Computed values

compound & system & method & remark & H$_2$O adsorption energy per cell relative to the bare film (negative = favorable) [eV] \\
\hline
substrate-free Hf$_{0.5}$Zr$_{0.5}$O$_2$ film with a thickness of 6 cation layers, cut parallel to the (011) plane of the polar Pca21 crystal & polar axis c, Hf and Zr in alternate planes, with 3 H2O taken up on each face and 1 × (H⁺ taken off on the positive face and H⁺ added on the negative face) per 37 Å² cell & HSE06 on r2SCAN+rVV10 geometries & not checked against measurements; the bare film is only metastable & -8.461 \\